Calculated properties

- Ca₂CdSeO₆ (R3̄): r2SCAN meta-GGA (remark: doubtful) orientationally averaged effective hole mass (harmonic average) 2.517 m0